DFT results

DFT-PBEsol predicts that Cd<sub>3</sub>Y (space group #225) has a magnetic moment of 0.00 μB/atom.

r2SCAN+rVV10 gives vacancy-ordered double perovskite cesium hafnium bromide a heat of formation of -1.93 eV/atom. Measurements on it find a formation enthalpy of -1793 kJ/mol (298 K).

DFT-r2SCAN gives K3NaB3N3 (space group P3) a heat of formation of -0.78 eV/atom.

r2SCAN+rVV10 gives NbK<sub>2</sub>O<sub>2</sub>N (space group #36) a magnetic moment of 0.00 μB/atom.

r2SCAN+rVV10 predicts that hexagonal TlBaLaBr₆ (space group P6̄, No. 174) has a crystallographic density D<sub>x</sub> of 5.68 g/cm³, an energy above the lowest-energy combination of other phases of -2 meV/atom and an E<sub>coh</sub> per atom of 4.07 eV/atom.

DFT-r2SCAN gives Heusler SnPd<sub>2</sub>Yb (remark: the magnetic order is undecided) a magnetic moment of 0.10 μB/atom.

DFT-r2SCAN predicts that Cu<sub>4</sub>NiMg (space group #65) has an average volume per atom of 12.1 Å³/atom.

r2SCAN, of the electrons alone, at long wavelengths predicts that Ta<sub>7</sub>Cs<sub>8</sub>SbF<sub>48</sub> (space group #148) has a refractive index (RI) of 1.458 and an optical anisotropy Δn of 0.018.

DFT-r2SCAN predicts that HfP<sub>2</sub> (hafnium diphosphide) (space group #62) has a heat of formation of -1.01 eV/atom.

optB86b-vdW gives RbHgSb (space group P63/mmc) a crystallographic density D<sub>x</sub> of 6.16 g/cm³, an energy above the lowest-energy combination of other phases of -39 meV/atom and a density of states at the Fermi energy of 0.04 per eV per atom.

DFT-r2SCAN gives alpha-MgH2 (space group P42/mnm) a magnetic moment of 0.00 μB/atom.

DFT-PBEsol predicts that Nb8MoC8 (space group P-31m) (wavelength: 633, thickness: 10) has a b* value of 7, a chroma C* of 8, an α<sub>sol</sub> (flat surface) of 37 %, a T<sub>vis</sub> (daylight, 10 nm thick film) of 25 %, a spectral width of the hyperbolic region of 0.00 eV and a polarization-dependent reflectance difference (633 nm) of 1 points.

DFT-r2SCAN gives LaZn3Al (space group I-4m2) a crystallographic density D<sub>x</sub> of 6.13 g/cm³, an E<sub>coh</sub> per atom of 2.82 eV/atom and a density of states at the Fermi energy of 0.458 per eV per atom.

r2SCAN+rVV10 predicts that AgKSe (space group #194) has a magnetic moment of 0.00 μB/atom.

PBEsol, from the optical spectrum gives C15 Pd<sub>2</sub>Sr (wavelength: 633, thickness: 10) a Drude plasma energy ħω_p of 3.10 eV.

DFT-HSE06 gives Sn<sub>4</sub>Ga<sub>2</sub>Sr (space group #6) a calculated bandgap energy of 0.00 eV.

DFT-PBEsol predicts that PdPtCd2 (space group P4/mmm) has an intrinsic resistivity at 300 K of 3.4 μΩ-cm.

DFT-r2SCAN gives LiBi3O4I2 (space group Amm2) a magnetic moment of 0.00 μB/atom.

DFT-r2SCAN gives SrBa<sub>3</sub>B<sub>8</sub>S<sub>16</sub> (space group #89) a crystallographic density D<sub>x</sub> of 3.10 g/cm³, an energy above the lowest-energy combination of other phases of 25 meV/atom and an E<sub>coh</sub> per atom of 4.86 eV/atom.

DFT-r2SCAN predicts that Al2C (space group Fm-3m) has a magnetic moment of 0.00 μB/atom.

DFT-r2SCAN predicts that PaLa<sub>2</sub>KO<sub>6</sub> (space group #164) has an average volume per atom of 16.1 Å³/atom.

DFT-r2SCAN predicts that rock-salt GeS (space group Fm-3m) has a calculated bandgap energy of 0.00 eV. When GeS (orthorhombic) is measured, the band gap is 1.6 eV (indirect).

r2SCAN+rVV10 gives HfCdTl<sub>2</sub>Se<sub>4</sub> (space group #15) a calculated minimum vertical gap between the valence and conduction bands of 0.61 eV.

DFT-r2SCAN gives ScCN<sub>2</sub>H(CN<sub>2</sub>) (space group #8) an electronic dielectric constant of 3.87, a lowest optical phonon frequency at Γ of 144 1/cm and a highest optical phonon frequency for q → 0 including the nonanalytic term of 3028 1/cm.

r2SCAN+rVV10 gives ZnScRbPo<sub>3</sub> (space group #63) a calculated bandgap energy of 0.92 eV.

r2SCAN, static, by perturbation theory predicts that Pb<sub>2</sub>ZnWO<sub>6</sub> (lead zinc tungstate) (space group #107) has a static Kurtz–Perry effective NLO coefficient d<sub>KP</sub> of 3.25 pm/V and a maximum static SHG coefficient for parallel polarizations of 7.67 pm/V.

DFT-r2SCAN predicts that SrCuSF (space group P4/nmm) has a magnetic moment of 0.00 μB/atom.

DFT-r2SCAN predicts that MoH<sub>2</sub> (molybdenum dihydride) (space group #186) has a heat of formation of 0.07 eV/atom.

PBEsol with the coupling to phonons gives Ba2PtAu (space group Amm2) an electronic heat capacity coefficient γ<sub>el</sub> of 6.76 mJ/(mol K²).

PBEsol with the coupling to phonons predicts that Hf<sub>2</sub>S (dihafnium sulfide) (space group #194) has an electronic heat capacity coefficient γ<sub>el</sub> of 3.99 mJ/(mol K²).

DFT-HSE06 predicts that Ca3Sc2Ti3O12 (space group P1) has a calculated minimum vertical gap between the valence and conduction bands of 4.31 eV.

r2SCAN+D4 predicts that Mo2CCl2 (space group P-3m1) (remark: or more) has a highest hole effective mass in any crystal direction of 50 m_0.